r2SCAN+U gives Ba2NiPdO5 in Cmc21 (remark: metallic, and in good metals electrons carry most of the heat) a Pugh's ductility index (B/G) of 2.28, a longitudinal speed of sound of 4.61 km/s, a S-wave velocity V_S of 2.43 km/s, a Debye-averaged speed of sound of 2.71 km/s, a Θ_D of 327 K and a κ_L,min of 0.86 W m⁻¹ K⁻¹. DFT-r2SCAN gives Sc2Mg8Ag in P4/mmm (remark: metallic, and in good metals electrons carry most of the heat) a Pugh's ductility index (B/G) of 1.78, a longitudinal speed of sound of 5.58 km/s, a S-wave velocity V_S of 3.16 km/s, a Debye-averaged speed of sound of 3.52 km/s, a Θ_D of 370 K and a κ_L,min of 0.83 W m⁻¹ K⁻¹.